Crystal & Space group & System & Method & Remark & Result \\
\hline
wurtzite gallium nitride & - & indium–manganese defect pair (InGa–MnGa), charge +2, spin 1, about C1 symmetry, nucleus: Ga with 4 N at 1.92 to 2.03 Å, 3.19 Å from the atom with the most spin & PBEsol on HSE06 geometries & the isotropic part lacks core polarization & ⁶⁹Ga isotropic hyperfine coupling 24.3 MHz; b(⁶⁹Ga) (axial hf term, A∥ = a + 2b) 2.37 MHz \\
monoclinic hafnium oxide & - & niobium–vacancy defect pair (NbHf–VO), charge 0, spin 1/2, on the O site with 4 Hf at a mean 2.20 Å, about C1 symmetry, nucleus: Hf with 7 O at 2.04 to 2.24 Å, 3.4 Å from the atom with the most spin & DFT-HSE06 & hardly checked against measurements for such a metal; the isotropic part lacks core polarization & ¹⁷⁷Hf principal hyperfine coupling constant (smallest in magnitude) 13.0 MHz; intermediate-magnitude principal value of the ¹⁷⁷Hf hyperfine tensor 13.6 MHz; ¹⁷⁷Hf A-tensor eigenvalue of largest magnitude 14.2 MHz \\
InGaZnO$_{4}$ with an amorphous structure & - & O atom (bonded to 2 In and 2 Ga; 2.86 Å from the defect) (the lower in coupling of 2 such) at an O vacancy with one H 3.5 Å away (charge -1; as H on metal; the missing O was bonded to 3 In and 1 Zn; the metals nearest to the vacant site are Zn at 1.5 Å, Zn at 1.7 Å, Zn at 1.8 Å, Zn at 2.4 Å and Zn at 3.2 Å) & LAK on r2SCAN geometries & such values missed their lab check; a learned potential made the glass; metals trap two of the electrons, and in HSE06 such forms are almost never as stable as charge +1; includes a lasting rearrangement of the glass & C_Q (e²qQ/h) of ¹⁷O -2.94 MHz \\
diffusion of the substitutional Mn–Al-vacancy pair along the Σ3 (111)[1$\bar{1}$0] STGB of CsCl-type IrAl & - & - & DFT-PBEsol & not checked against measurements & E$_{m}$ along [1$\bar{1}$0] 1.28 eV; E$_{m}$ along [11$\bar{2}$] 1.28 eV; minimum migration barrier over directions, relative to the bulk value -1.83 eV; migration barrier in the easiest direction minus the bulk's, plus the segregation energy 0.01 eV \\
Si(100)-(2×1):H surface (initially one H per dimer atom) with HF added at a coverage of 5.1 nm⁻² & - & recoil ejection of H from the surface, 4.345 eV H recoil perpendicular to and away from the surface, outermost site, 1 H–Si surface bond, cell area 1.18 nm², 0 K, one run & r2SCAN molecular dynamics & - & net upward shift of the hydrogen atom 1.93 fs into the trajectory 0.54 Å; net upward shift of the hydrogen atom 4.25 fs into the trajectory 1.06 Å; net upward shift of the hydrogen atom 7.39 fs into the trajectory 1.55 Å; net upward shift of the hydrogen atom 12.28 fs into the trajectory 2.07 Å; net upward shift of the hydrogen atom 18.38 fs into the trajectory 2.54 Å \\
aqueous cleavage of the Si-Si bond of SiH(OSiH3)2-SiH3 (a cluster model of silicon's native oxide) by HF with H3O⁺ & - & associative mechanism, 3 additional explicit waters, preformed etchant complex at 1 mol/L & ωB97M-V/SMD//B3LYP-D4 & this method missed its lab check & free energy of activation ΔG$_{act}$ (25 °C, max. rise from reactants or any prior minimum) 116.1 kJ mol⁻¹; log10 of the pseudo-first-order Eyring rate constant per bond in s⁻¹ at 25 °C and 1 mol/L preassociated etchant -7.5 \\
amorphous In-Ga oxide (In:Ga = 1:2) & - & O atom (bonded to 2 In and 1 Ga at 1.87 to 2.11 Å), defect-free, quenched sample 8 & DFT-r2SCAN & such values missed their lab check; a learned potential made the glass & C_Q (e²qQ/h) of ¹⁷O 5.43 MHz; EFG asymmetry parameter η 0.03 \\
dinickel silicide & Pnma, no. 62 & freestanding 0.74 nm (100) film, 18 atomic planes, both surfaces truncated at the Ni plane 0.63 Å above the next Ni plane & DFT-r2SCAN & not checked against measurements & formation energy per atom relative to the parent bulk crystal at 0 K 0.355 eV per atom; effective surface energy γ$_{eff}$ at 0 K (excess energy per nominal area) 1.98 J m-2 \\
cobalt & P6$_{3}$/mmc, no. 194 & bound vacancy–sulfur pair, ferromagnetic, S with 12 Co neighbors & RPBE & not checked against measurements & binding energy of interstitial sulfur to the vacancy excluding ZPE (positive for attraction) 3.46 eV; binding energy E$_{b}$ between the vacancy and the S interstitial (zero-point vibrations included, positive if binding is favourable) 3.52 eV \\
monoclinic gallium oxide & - & titanium–vacancy defect pair (TiGa–VO), mean bond lengths 2.00 Å to the 6 O neighbours of the Ga site and 2.01 Å to the 4 Ga neighbours of the O site, net magnetization 1 μB at charge +2 and 0 μB at charge +1, metastable configuration of charge +1 & DD-r2SCAN & one charge is never the lowest (negative U); it has rearranged away from the named sites; the pair isn't bound at some charges; such values missed their lab check & Franck–Condon relaxation energy in charge state +2 after a vertical transition from charge state +1 1.63 eV \\
α-cristobalite SiO2(101) with 4.9 single silanols per nm² & - & band of the O-H stretch of weakly hydrogen-bonded OH bonded to Si (the higher in wavenumber of 2 such; 2 modes per cell) at the reacting site before the step O-H* + Ru(EtCp)(dmpd) → O-Ru(EtCp)* + Hdmpd (dmpd = 2,4-dimethylpentadienyl), 1.6 nm² cell & DFT-PBEsol & not checked against measurements; rough, from few k-points & IR band intensity per simulation cell (sum over both field directions parallel to the surface) 790 km/mol \\
fluorinated α-Al2O3(0001), with 15.3 F per nm² & - & ligand transfer F* + Si(CH3)3(OCH3) → OCH3* + SiF(CH3)3, which hands OCH3 to a top Al atom (originally bonded to 3 O and 3 F), 1.37 nm² cell & RPBE//r2SCAN+rVV10 & r2SCAN+rVV10 missed its lab check on barriers; a surface atom is also pulled from its site; the product has a lower form & max_(i<j) (E$_{j}$ − E$_{i}$) along the reaction path, including desorption 2.27 eV \\
cleavage of the In–P bond by aqueous OH⁻ in the InCl$_{2}$(H$_{2}$O)-PH$_{2}$ cluster model of InP & - & microsolvated by 3 additional H2O, c(etchant) = 1 mol/L, bond hydrolysis & LC-ωPBE-D3(BJ)/SMD//B3LYP-D4 & this method missed its lab check; includes the metal's uptake of water; the metal may hold too few waters & product-complex free energy at 25 °C, referenced to the free reactants -16.0 kJ mol⁻¹ \\
amorphous In-Ga-Zn oxide (In:Ga:Zn = 1:3:6) & - & Zn atom (bonded to 4 O; 3.98 Å from the defect) at an O vacancy holding one H (charge -1; as H on metal; the missing O was bonded to 1 Ga and 3 Zn; nearest metals Zn at 1.9 Å, Zn at 2.0 Å, Ga at 2.1 Å, Zn at 2.7 Å and Ga at 2.8 Å) & DFT-r2SCAN & such values missed their lab check; a learned potential made the glass; metals trap two of the electrons, and in HSE06 such forms are almost never as stable as charge +1 & ⁶⁷Zn NQCC (C_Q) -15.1 MHz; EFG asymmetry parameter η 0.52 \\
dissociation of adsorbed CH$_{3}$CHCH into adsorbed CH$_{3}$CCH and H on the Al/Ru-terminated RuAl(110) surface & - & - & rev-vdW-DF2 & this method missed its lab check; the saddle is mainly another motion than the bond's breaking & forward activation barrier from the adsorbed reactant 0.42 eV \\
ditantalum nitride & P$\bar{3}$1m, no. 162 & carbon interstitial defect (C$_{i}$), host N forced off its site and replaced there by C, exposed to 1 bar CH$_{4}$ + 1 bar H$_{2}$, compound formation suppressed & PBEsol on rescaled r2SCAN geometries & not checked against measurements; the lowest interstitial has a host atom off its site, which may take a high barrier to reach; in the undisturbed crystal it would dissolve less, bind to vacancies more strongly and perhaps move faster & common logarithm of the equilibrium C-to-host atom ratio in solid solution at 100 °C -3.0 \\
Mg-doped GaAlAs$_{2}$ (P-4m2, 3.12% of Ga sites substituted, 3.4×10²⁰ cm⁻³) & - & atomically ordered alloy, regular array of charge-neutral dopants, local symmetry -42m, undoped lattice constants from r2SCAN & DFT-r2SCAN & not checked against measurements & ⟨d$_{NN}$⟩ around Mg 2.546 Å; Mg offset from the regular lattice position 0.00 Å; mean radius R$_{1}$ of the replaced atom's first coordination shell in the dopant-free host 2.460 Å \\
Ge–Si bond oxidation reaction between GeH(SiH$_{3}$)$_{2}$-SiH$_{3}$ (cluster representation of SiGe) and the aqueous H$_{2}$O$_{2}$/NH$_{3}$ system & - & +3 explicit H2O, [preassociated etchant] = 1 M, stepwise oxidation & r2SCAN-D4/SMD//B3LYP-D4 & this method missed its lab check; ωB97M-V's barriers for Ge and SiGe are far above those from measured etch rates & free energy of activation ΔG$_{act}$ (25 °C, max. rise from reactants or any prior minimum) 56.4 kJ mol⁻¹; log10 of the pseudo-first-order Eyring rate constant per bond in s⁻¹ at 25 °C and 1 mol/L preassociated etchant 2.9 \\
non-crystalline In–Ga–Zn oxide with [In]:[Ga]:[Zn] = 2:1:2 & - & O atom (neighbours Ga at 1.92 Å (which has 5 O), Zn at 2.03 Å (4 O), In at 2.19 Å (4 O), In at 2.27 Å (6 O); 2.66 Å from the defect) at an O vacancy holding two H (charge 0; as two H on metals; the missing O was bonded to 1 In, 1 Ga and 1 Zn; nearest metals Ga at 1.7 Å, Zn at 2.1 Å, In at 2.2 Å, Zn at 3.4 Å and Ga at 3.5 Å) & LAK on r2SCAN geometries & such values missed their lab check; a learned potential made the glass & C_Q (e²qQ/h) of ¹⁷O 2.14 MHz; EFG asymmetry parameter η 0.84 \\
otherwise H-covered diamond(111) surface & - & reaction BH2* → BH* + H* (decomposition of an adsorbed fragment; the group's H moves to a surface C atom that is two bonds from its site) at two neighbouring top atoms (C-BH2 and bare C), 0.88 nm² supercell & transition-state theory on rev-vdW-DF2//r2SCAN+rVV10 & r2SCAN+rVV10 missed its lab check on barriers & lg(k/s⁻¹) for passage through the transition state at 700 °C 8.7; lg(k/s⁻¹) for passage through the transition state at 900 °C 9.3; lg(k/s⁻¹) for passage through the transition state at 1100 °C 9.8 \\
ordered ZnSe$_{0.25}$S$_{0.75}$ & P$\bar{4}$3m, no. 215 & germanium substituting for selenium (GeSe), chemically ordered alloy & DFT-r2SCAN & this charge state isn't settled & Ge–S nearest-neighbour bond length for charge +4 2.37 Å; Ge off-site displacement, q = +4 1.84 Å \\
non-crystalline In–Ga–Zn oxide with [In]:[Ga]:[Zn] = 2:3:1 & - & O atom (bonded to 1 In and 2 Ga; 3.71 Å from the defect) at an O vacancy (charge +2; the missing O was bonded to 1 In and 2 Ga; nearest metals In at 2.0 Å, Ga at 2.3 Å, Ga at 2.5 Å, Ga at 3.5 Å and Ga at 3.7 Å) & DFT-r2SCAN & such values missed their lab check; a learned potential made the glass; includes a lasting rearrangement of the glass & C_Q (e²qQ/h) of ¹⁷O 5.14 MHz; EFG asymmetry parameter η 0.50 \\
aqueous oxidation of the Si-P bond of SiH2(OH)-PH2 (a cluster model of phosphorus-doped silicon) by H2O2 with F⁻ & - & +3 explicit H2O, [preassociated etchant] = 1 M, stepwise oxidation & DLPNO-CCSD(T)/CBS//B3LYP-D4 plus ωB97M-V/SMD solvation & this method missed its lab check & ΔG of the reactant complex vs. separated reactants (25 °C) 10.7 kJ mol⁻¹; free energy of TS1 (Si–O formation with H transfer) relative to the isolated reactants at 25 °C 56.4 kJ mol⁻¹; Gibbs energy of the addition intermediate at 25 °C measured from the isolated reactants 51.3 kJ mol⁻¹; ΔG$_{rel}$(TS2) vs. separated reactants, P-O making, Si-P and O-O breaking, 2 H transfers, 25 °C 69.2 kJ mol⁻¹; product-complex free energy at 25 °C, referenced to the free reactants -414.5 kJ mol⁻¹ \\
the gas-phase silylation PtCl2(CO)2 + SiHCl3 → Pt(SiCl3)Cl(CO)2 + HCl & - & - & ωB97X-D3(BJ) & - & bond length r(Pt–Cl) (reactant 1, reacting bond) 2.28 Å; Pt-Cl Mayer BO (reacting bond, reactant 1) 0.81; Hirshfeld charge of Pt in the first reactant 0.33 e; H–Si bond length (reacting bond, second reactant) 1.47 Å; Mayer bond order of the reacting H-Si bond in the second reactant 0.94 \\